[HSE06 on r2SCAN geometries] low-density amorphous structure of InGaZnO4 at 5.24 grams per cubic centimetre, Zn atom (bonded to 4 O; 3.45 Å from the defect) at interstitial H (charge -1; as H on metal; nearest metals In at 1.9 Å, In at 2.1 Å, Ga at 3.1 Å, Ga at 3.1 Å and Zn at 3.4 Å) (remark: such values missed their lab check; a learned potential made the glass; usually not the lowest form at this charge): electric quadrupole interaction constant C_Q(⁶⁷Zn) = -26.3 MHz